DFT results

compound & space group & case & functional & remark & result \\
\hline
atomic Y adsorbed on the Si/Y-terminated (001) facet of YSi (structure type CrB) & - & unreconstructed surface & DFT-PBEsol & not checked against measurements; this ideal face wouldn't be stable in equilibrium & E_f,eff (300 °C, stoichiometric bulk reference) 1.54 eV \\
a-InGaO (In:Ga = 1:1) & - & In atom (neighbours O at 2.04, 2.11, 2.18, 2.28 and 2.39 Å; H at 1.95 Å; nearest metal Ga at 2.95 Å; 1.95 Å from the defect) at interstitial H (charge 0; as H on metal; nearest metals In at 1.9 Å, Ga at 2.3 Å, In at 2.5 Å, Ga at 2.9 Å and In at 3.1 Å) & HSE06 on r2SCAN geometries & a learned potential made the glass; the structure isn't a minimum in HSE06; this form is never the stable one in HSE06 & s-orbital spin population in the atom's PAW sphere -0.014 electrons; on-site p spin magnetisation within the PAW radius 0.019 electrons; local d spin magnetization in the PAW sphere 0.027 electrons \\
SiI2* on the Ni-terminated δ-Ni2Si(100) surface (axes b < a < c) & - & - & r2SCAN+rVV10//rev-vdW-DF2 & the same calculation in rev-vdW-DF2 missed its lab check on binding energies; a bond is so stretched that an adsorbate may be little more than its pieces & harmonic Gibbs free energy of adsorption at 10 Pa and 200 °C -2.64 eV; harmonic Gibbs free energy of adsorption at 10 Pa and 300 °C -2.38 eV; harmonic Gibbs free energy of adsorption at 10 Pa and 400 °C -2.11 eV \\
clean Co(0001) surface & - & surface Co atom (bonded to 9 Co, and to Cl and Hf of the adsorbate; 0.1 Å above the adsorbate-free surface's top heavy atom) beside the adsorbed product of the step HfCl4 → HfCl3* + Cl*, θ = 1.19 nm⁻² & PBEsol ΔSCF on r2SCAN+rVV10 geometries & its lab check passed, but had no case like this; the product may have lower forms; about the mean of a spin-split line & Co 2p3/2 binding energy shift relative to the substrate peak -0.17 eV \\
otherwise adsorbate-free Ge(001)-(2×1) & - & reaction SiH2* → SiH* + H* (decomposition of an adsorbed fragment; the group's H moves to a surface Ge atom that is bonded to its site) bridging neighbouring atoms of two dimers in one row (Ge and Sn), 2.56 nm² surface cell & r2SCAN+rVV10 & this method missed its lab check on barriers; other bonds change too; the surface rearranged as it relaxed & reverse activation energy 0.22 eV \\
wurtzite GaN with Mg on 25% of the cation sites and Si on 25% of the cation sites & - & stress-free, one quasi-random Ga24Mg12Si12N48 cell, uniform polarization reversal through the layered hexagonal structure & r2SCAN+rVV10 & this method missed its lab check; real films switch at far lower fields & intrinsic coercive field from the maximum slope of the switching path, forward 42.3 MV/cm; intrinsic switching field from the maximum slope of the energy path, backward 42.7 MV/cm \\
HfO2 & P21/c & baddeleyite-type, a < b < c setting, β = 100°, [010] compression with zero transverse and shear stresses & DFT-r2SCAN & past the first instability in r2SCAN & bond distance r_Hf–O (bond stretched most by the load, compressive strain 10%) 2.396 Å \\
the aqueous oxidation of the Si-Si bond of Si(SiH3)2(OH)-SiH3 (a cluster model of silicon) by H2O2 & - & no further explicit waters, etchant at 1 mol/L, one-step oxidation & ωB97M-V/SMD//B3LYP-D4 & this method missed its lab check; a closed shell was kept, though an open one is lower; probably too high, as this functional overestimates saddles with a long O-O bond & Gibbs energy of the transition state relative to the separated reactants (2 Si-O bonds form, Si-Si breaks, O-O breaks and H transfer, 25 °C) 150.8 kJ/mol \\
SiHBr3 adsorbed on Si-terminated tetragonal MoSi2(112) & - & - & optB88-vdW//rev-vdW-DF2 & the same calculation in rev-vdW-DF2 missed its lab check on binding energies & harmonic Gibbs free energy of adsorption at 10 Pa and 200 °C 0.67 eV; harmonic Gibbs free energy of adsorption at 10 Pa and 300 °C 0.92 eV; harmonic Gibbs free energy of adsorption at 10 Pa and 400 °C 1.17 eV \\
GaAs & F-43m & substitutional As solute on the Ga site at a coherent (111) twin boundary, rotation twin, q = 0 & r2SCAN (VASP) & - & V_rel (far from the fault) 11.2 Å3 \\
charge-compensated La-doped tetragonal ZrO2 (P42/nmc) with La on 12.5% of cation sites and vacancies on 3.12% of O sites & - & epitaxially strained to the (001) plane of the polar phase at +2% biaxial strain, in its own lowest-energy orientation, single Zr28La4O62 SQS & r2SCAN+rVV10 & the tetragonal cell is distorted, and is tetragonal only on average & mean Born effective charge on La atoms 4.24 e; mean Born effective charge on Zr atoms 5.33 e; mean Born effective charge on O atoms -2.68 e \\
WSi2 & I4/mmm & C11b structure, (010)[100] shear, all other stress components relaxed & DFT-r2SCAN & past the first instability in r2SCAN & strain energy at 17.5% shear strain 255.2 meV/atom; strain energy at 21% shear strain 354.0 meV/atom; strain energy at 24.5% shear strain 461.8 meV/atom; strain energy at 28% shear strain 575.9 meV/atom; strain energy at 29.8% shear strain 633.6 meV/atom; strain energy at 31.5% shear strain 700.8 meV/atom \\
isolated neutral Br–Ag atom pair & - & for the lowest-energy unrestricted determinant found & scalar-relativistic ωB97M-V & unlike r2SCAN's & net number of unpaired electrons at 0.4 Å 2 \\
a-InGaZnO (In:Ga:Zn = 3:2:1) & - & Zn atom (bonded to 5 O; 2.77 Å from the defect) at an O vacancy holding one H (charge -1; as H on metal; the missing O was bonded to 3 In and 1 Ga; nearest metals Ga at 1.6 Å, In at 1.7 Å, In at 2.3 Å, In at 2.5 Å and Ga at 3.7 Å) & DFT-r2SCAN & not checked against measurements; a learned potential made the glass; it may ionize in a larger cell; metals trap two of the electrons, and in HSE06 such forms are almost never as stable as charge +1; without the cell's charged background, about 0.2 eV higher per unit of positive charge; with the core hole its sign may differ & initial-state contribution to the Zn 1s binding energy shift from the average over Zn atoms in the defect-free film -0.07 eV; defect-induced initial-state shift in the Zn 1s binding energy of the same atom 0.03 eV \\
short-circuited NbN(111)/Hf0.5Zr0.5O2(001)/NbN(111) capacitor with a polar Pca2_1 film and N-terminated electrodes & - & 8 cation planes thick, ordered alloy, rock-salt NbN strained to fit the film, abrupt single-domain model, polarization counted from cubic fluorite, at the interface that the polarization points away from & r2SCAN+rVV10 & not checked against measurements; an electrode reconstructed; the film reconstructed here & vertical distance between the outermost film cations and the electrode's surface plane 3.71 Å; corrugation of the electrode plane nearest the film 0.25 Å; total Bader charge in the interface-side half of the electrode slab 2.41 e/nm²; average Bader charge of the film's outermost O atoms -1.30 e; greatest out-of-plane protrusion of the film's O atoms past its interfacial cation layer 1.35 Å \\
perovskite SrTiO3 with 1 Y for Sr and 1 Al for Ti in 8 formula units & - & one quasi-random cell, stress-free, space group P1 & DFT-PBEsol & not checked against measurements & softest optical mode frequency at Γ (40 atoms per cell, LO-TO splitting not included) 71 cm⁻¹; maximum optical phonon frequency at Γ (40-atom cell, LO–TO splitting neglected) 810 cm⁻¹ \\
low-density amorphous InGaZnO4 (5.24 g/cm³) & - & O atom (bonded to 2 In, 1 Ga and 1 Zn; 3.03 Å from the defect) at interstitial H (charge +1; as a hydroxyl; nearest metals Ga at 2.3 Å, Zn at 2.6 Å, Zn at 2.8 Å, Ga at 3.3 Å and In at 3.5 Å) & DFT-r2SCAN & not checked against measurements; a learned potential made the glass; without the cell's charged background, about 0.2 eV higher per unit of positive charge; with the core hole its sign may differ & initial-state contribution to the O 1s binding energy shift from the average over O atoms in the defect-free film 0.61 eV; defect-induced initial-state shift in the O 1s binding energy of the same atom 0.41 eV \\
amorphous In-Ga-Zn oxide (In:Ga:Zn = 2:1:2) & - & Zn atom (bonded to 4 O; 3.12 Å from the defect) at interstitial H (charge -1; as a hydroxyl; nearest metals Ga at 2.5 Å, Ga at 2.6 Å, Zn at 2.7 Å, Zn at 2.7 Å and Zn at 3.0 Å) & LAK on r2SCAN geometries & such values missed their lab check; a learned potential made the glass; it may ionize in a larger cell; metals trap two of the electrons, and in HSE06 such forms are almost never as stable as charge +1; includes a lasting rearrangement of the glass & QCC C_Q for Zn-67 23.6 MHz \\
c-Si & - & H_i-Ge_Si pair, charge 0, spin 1/2, about C3v symmetry, nucleus: Si with 1 H at 1.58 Å and 3 Si at 2.32 Å, 3.29 Å from the atom with the most spin & DFT-HSE06 & this charge is never the stable one; probably depends on the cell's size; the isotropic part lacks core polarization & isotropic part of the ²⁹Si hyperfine tensor -90.4 MHz; ²⁹Si anisotropic hyperfine parameter b (with A∥ = a + 2b) -18.7 MHz \\
amorphous In-Ga-Zn oxide (In:Ga:Zn = 10:1:1) & - & In atom (bonded to 5 O; 3.88 Å from the defect) at interstitial H (charge -1; as H on metal; nearest metals In at 1.7 Å, In at 2.2 Å, Zn at 2.3 Å, Zn at 3.4 Å and In at 3.5 Å) & DFT-r2SCAN & such values missed their lab check, which had only other elements; a learned potential made the glass; usually not the lowest form at this charge; includes a lasting rearrangement of the glass; the sign means little, as η is near 1 & indium-115 quadrupolar coupling C_Q -77 MHz; EFG tensor asymmetry 0.90 \\
4H-SiC & - & O_i, 4H polytype, charge -1, spin 1/2, about Cs symmetry, nucleus: Si with 1 O at 1.63 Å and 3 C at 1.86 to 1.88 Å, with the most spin & r2SCAN on HSE06 geometries & this charge is never the stable one; probably depends on the cell's size; the isotropic part lacks core polarization & isotropic part of the ²⁹Si hyperfine tensor -114 MHz; ²⁹Si anisotropic hyperfine parameter b (with A∥ = a + 2b) -19.9 MHz \\
an O vacancy near the interface of SiO2 on 4H-SiC(11-20) & - & 4.9 Å into the amorphous SiO2 from interface 1, at a site bonded to 2 Si & DFT-HSE06 & one site in one model; shallow levels aren't counted & stable charge state q at E_F = E_V (4H-SiC) 2 e; most stable charge state when E_F lies at the CBM of 4H-SiC 0.00 e \\
ZnO (P63mc) at a doping level of 2.6×10²¹ cm⁻³ (6.25% substitution of O by S) & - & neutral dopants in a periodic supercell, undoped r2SCAN lattice parameters, without SOC & DFT-r2SCAN & not checked against measurements & cell volume times rms matrix element of the dopant potential between conduction states separated by 0.60 Å⁻¹ and lying 1.05 eV from the band edge 38 eV Å³ \\
O loss from HCO* to give CH* and O* on Si-terminated C49-TiSi2(021) (a axis shortest, b axis longest) & - & - & rev-vdW-DF2 & this method missed its lab check & forward activation barrier from the adsorbed reactant 0.31 eV \\